DFT results

Compound  Symmetry  System  Method  Calculated band gap [eV]
Na₆Ga₂As₃P  Cm, No. 8  at the lattice parameters of Na₆Al₂As₃P  r2SCAN  1.26